Compound  System  Theory  Remark  Result
an extra Ga atom in amorphous Ni50Ta50  relaxed from the largest voids, mean over sites  RPBE on r2SCAN geometries  not checked against measurements; a learned potential made the glass; some hops end in hardly any well  solution energy at the saddle point of the lowest-barrier hop, relative to bulk Ga 1.28 eV
an extra Ru atom in amorphous Ta4N5  relaxed from the largest voids, mean over sites  RPBE on r2SCAN geometries  the same calculation in r2SCAN missed its lab check; a learned potential made the glass; an estimate, as the glass settled further at some sites; the glass settled further at some sites; single hops understate the barrier to diffusion  solution energy at the saddle point of the lowest-barrier hop, relative to bulk Ru 2.18 eV